First-principles data

| Formula | Symmetry | Theory | Result |
|---|---|---|---|
| AuCuRb2Cl2Br4 | I4/mmm | HLE17 | directional harmonic mean hole mass ⟨1/mh*⟩⁻¹ 0.469 m0 |
| Pb4CaS5 | I4/m | r2SCAN meta-GGA | directional harmonic mean hole mass ⟨1/mh*⟩⁻¹ 0.363 m0; median optical excitation energy 3.744 eV |